According to r2SCAN, Ca4H6BrCl (space group C2/m) (-0.75% biaxial strain in the (010) plane) has a lowest q = 0 optical phonon frequency ν_opt (minus sign if imaginary) of 99.88 1/cm, a relative permittivity ε_r (electronic contribution, averaged over directions) of 4.304 and an orientationally averaged refractive index in the long-wavelength limit of 2.075.
According to r2SCAN, Zn3STe2 (space group Cmc2_1) has a lowest q = 0 optical phonon frequency ν_opt (minus sign if imaginary) of 49.44 1/cm, a mean phonon thermal conductivity κ_ph at a temperature of 300 K of 10.07 W m⁻¹ K⁻¹ and a directionally averaged lattice thermal conductivity at 300 K without isotope scattering of 10.59 W m⁻¹ K⁻¹.